Calculations on Cr substituting for W in WSnSe4 in P-6m2 (1 in 4) with LDA (remark: doubtful) yield a density of states within about 0.4 eV of the Fermi level of 0.377 states/eV per atom.

Calculations on Sr2TiRuO6 in P4/mmm with PBEsol yield a density of states within about 0.4 eV of the Fermi level of 0.354 states/eV per atom, a spin polarisation near the Fermi level of -1.46 % and a largest spin moment on one atom of 0.075 μB.

With PBEsol, we obtain for neutral antisite platinum on the tellurium sublattice (Pt_Te) in PtTe in R-3m (28-atom cell) a density of states within about 0.4 eV of the Fermi level of 0.484 states/eV per atom.

With PBEsol, we obtain for an antimony substitutional on carbon (Sb_C) in FeCSe3 in R-3c (1 in 6) a density of states within about 0.4 eV of the Fermi level of 0.589 states/eV per atom, a spin polarisation near the Fermi level of -8.53 %, a net spin moment of the cell of 9.252 μB and a largest spin moment on one atom of 2.687 μB.

With optB88-vdW, we obtain for a neutral vacant tantalum site (Va_Ta) in TiTaNb2N4 in P3m1 (32-atom cell) a density of states within about 0.4 eV of the Fermi level of 0.372 states/eV per atom.

Calculations on molybdenum monophosphide (MoP) in Amm2 (under +2% of biaxial strain in the (10-10) plane) with PBE yield a density of states within about 0.4 eV of the Fermi level of 0.415 states/eV per atom.

With r2SCAN, we obtain for Ge substituting for Si in YIr2Si2 in I4/mmm (1 in 10) a density of states within about 0.4 eV of the Fermi level of 0.294 states/eV per atom.

Calculations on hcp hafnium metal in P63/mmc with PBE yield a density of states within about 0.4 eV of the Fermi level of 0.854 states/eV per atom.